Simulation summary

Task: estimate the r²SCAN+rVV10 result for a shorted capacitor of polar (Pca21) Hf0.5Zr0.5O2 (001) between Ti-ended TiN(111) electrodes (8 cation planes thick, ordered alloy, rock-salt TiN strained to fit the film, abrupt single-domain model, polarization counted from cubic fluorite, with 1/2 N added for each outermost cation at its top interface, polarized toward the top interface, at the interface that the polarization points away from) (remark: not checked against measurements).
Answer: interfacial O–Ti contact density (O in the film, Ti in the electrode) 22.7 per nm², minimum distance between O in the film and Ti in the electrode 2.07 angstrom, mean separation of film O and electrode Ti atoms in contact across the interface 2.16 angstrom, interfacial Zr–Ti contact density (Zr in the film, Ti in the electrode) 13.9 per nm², minimum distance between Zr in the film and Ti in the electrode 2.89 angstrom and mean separation of film Zr and electrode Ti atoms in contact across the interface 3.46 angstrom